Compound	Symmetry	System	Method	Calculated band gap [eV]
Mg$_{2}$CdZnS$_{3}$Te	#6	-	HSE06	2.50
ZrTa8Nb2	C2/m	(001) surface, 7.1 Å film	MVS	0.00
Y$_{2}$SbTe	#166	-	PBEsol	0.00
IrSbP	P21/c	-	sX-LDA	0.84
Y$_{2}$Hf$_{2}$N$_{3}$(001) surface	#12	5.5 Å slab	LDA	0.00
TaNiP	Pnma	(010) surface, 7.1 Å film	HISS+SOC	0.00
Mg$_{3}$Sn$_{5}$O$_{8}$	#35	-	r²SCAN+rVV10	0.74
AgCuNiSn(010) surface	#40	4.5 Å slab	HSEsol	0.00
delafossite copper indium oxide	#166	-	PBEsol	0.37
Sb$_{6}$Se$_{4}$S$_{2}$Te$_{3}$	#2	-	vdW-DF-C09	0.74
ZrIn2	I41/amd	(001) surface, 13.6 Å film	HSE06	0.00
TaRh2Zn	I4/mmm	(100) surface, 8.1 Å film	HISS+SOC	0.00
MgCuP(110) surface	#216	8.2 Å slab	optB88-vdW	0.50
CdMg5Te6	Cm	-	HSE06@PBE	2.76
Hf2ZrSiC4	P3m1	(11-20) surface, 5.2 Å film	HSE06	1.15
SrCaAg(110) surface	#12	4.0 Å slab	LDA	0.00
RbAgC$_{2}$	#123	-	HISS	4.00
La3Ag3In	P-1	(010) surface, 11.2 Å film	r²SCAN	0.00
Zr$_{2}$TiCo$_{2}$Si$_{3}$	#36	-	HSE12s	0.00
Ta$_{4}$V$_{4}$Pd	#8	-	HSE03	0.00
La$_{5}$PtZn$_{4}$	#123	-	r²SCAN	0.00
Ta$_{3}$Pd(100) surface	#65	3.4 Å slab	mBEEF	0.00
Hf$_{3}$NbO	#166	-	HSE06	0.00
In$_{4}$AlP$_{2}$Sb$_{3}$(010) surface	#44	8.8 Å slab	HSE06	0.98
K$_{5}$H$_{4}$F	#71	-	LDA	3.23
L12 Ni3Ge	Pm-3m	-	HSE06	0.00
Na$_{2}$AgAsS$_{4}$(100) surface	#82	10.5 Å slab	r²SCAN+rVV10	1.89
PtPdNi$_{2}$(11$\bar{2}$0) surface	#166	4.0 Å slab	HSE06	0.00
Ca4Al3GaO10	Cm	-	mBJ	5.23
Au$_{2}$Ag$_{8}$Zn(110) surface	#12	7.8 Å slab	r²SCAN	0.00
BiAlTe$_{3}$(010) surface	#11	12.4 Å slab	r²SCAN+D3(BJ)-ATM	1.26
Hf$_{2}$TaTe$_{6}$	#12	two-dimensional structure, 1L	r²SCAN+D3(BJ)	0.00